DFT results

HCHO adsorbed on the N/Ti-terminated TiN(100) surface / RPBE//rev-vdW-DF2 (remark: the same calculation in rev-vdW-DF2 missed its lab check) / ΔE_ads (negative for stable adsorption) -0.69 eV / ΔE_form with CH₄, H₂O and H₂ gases as the energy reference 1.68 eV
CH₃ on Ru(0001) precovered with 0.25 ML O in hcp sites, (2×2) cell, molecularly adsorbed at 0.99 per nm² / vdW-DF2 (remark: not checked against measurements) / binding energy to the surface (negative if bound) -1.31 eV
ZnMe2 adsorbed on bare Ge(100), with buckled dimers (p(2×2)), coverage 0.78 per nm², intact / ωB97M-V//r2SCAN+rVV10 (remark: the same calculation in r2SCAN+rVV10 missed its lab check; at best metastable, as a reacted form is lower in r2SCAN+rVV10) / binding energy to the surface (negative if bound) -0.78 eV
BuSH adsorbed on bare anatase TiO2(101), molecularly adsorbed at 0.86 per nm² / HSE06-D3//r2SCAN+rVV10 (remark: not checked against measurements) / binding energy to the surface (negative if bound) -1.32 eV
CF2 adsorbed on bare Co(0001), coverage 1.19 per nm², intact / rev-vdW-DF2 (remark: the same calculation in r2SCAN+rVV10 missed its lab check; at best metastable, as a reacted form is lower in r2SCAN+rVV10) / binding energy to the surface (negative if bound) -2.33 eV
NH adsorbed on bare W(110), coverage 0.88 per nm², intact / RPBE (remark: the same calculation in r2SCAN+rVV10 missed its lab check) / binding energy to the surface (negative if bound) -5.55 eV
(3-aminopropyl)triethoxysilane adsorbed on dried amorphous SiO2, with strained, exposed Si and 1.4 free OH per nm², molecularly adsorbed at 0.69 per nm² / rev-vdW-DF2//r2SCAN+rVV10 (remark: the same calculation in r2SCAN+rVV10 missed its lab check; one small patch, and a learned potential made the glass; the surface is metastable, as it has a lower form) / binding energy to the surface (negative if bound) -2.50 eV
AlMe2Cl adsorbed on Mo(110), with half a layer of O in threefold hollows (2×1), molecularly adsorbed at 0.89 per nm² / RPA@PBEsol//r2SCAN+rVV10 (remark: not checked against measurements; counts from the monomer, though the vapour can be largely dimers; at best metastable, as a reacted form is lower in r2SCAN+rVV10) / binding energy to the surface (negative if bound) -1.88 eV
AlH₂Br adsorbed on Al-terminated γ-TiAl(110) / rev-vdW-DF2 (remark: this method missed its lab check; a bond is so stretched that an adsorbate may be little more than its pieces) / ΔE_ads (negative for stable adsorption) -2.17 eV / E_form (ref. Al(s), HBr(g), H₂(g)) -2.34 eV
clean amorphous InGaZnO₄ with adsorbed CF₄, molecularly adsorbed at 0.86 per nm² / r2SCAN+rVV10 (remark: not checked against measurements; one small patch, and a learned potential made the glass) / binding energy to the surface (negative if bound) -0.48 eV
Hf(NEtMe)4 adsorbed on Si0.5Ge0.5(100)-(2×1), with one Cl on each dimer atom, molecularly adsorbed at 0.41 per nm² / r2SCAN+rVV10 (remark: not checked against measurements; the gap nearly closes, so it's sensitive to the cell and method; one random arrangement of the alloy) / binding energy to the surface (negative if bound) -0.67 eV
SiF2I2 adsorbed on Ni/Si-terminated NiSi(111) / r2SCAN+rVV10//rev-vdW-DF2 (remark: the same calculation in rev-vdW-DF2 missed its lab check) / ΔE_ads (negative for stable adsorption) -0.62 eV / formation energy relative to HF(g), SiH₄(g), HI(g) and H₂(g) -4.61 eV